DFT results

Crystal; System; Theory; Remark; Minimum Si–Si bond length [Å]; Maximum Si–Si bond length [Å]; Interatomic distance of the Si-Ti bond (substrate to adsorbate) [Å]
bare Si(100) p(2×2) surface with tilted dimers; "surface Si atom (bonded to 3 Si, and to Ti of the adsorbate; 0.1 Å below the adsorbate-free surface's top heavy atom; one of 2 alike) beside intact adsorbed Ti(NMe2)4, adsorbed at a surface density of 0.85 × 10¹⁴ per cm²"; r2SCAN+rVV10; partly dissociated, with a bond stretched by over 18%; 2.35; 2.38; 3.03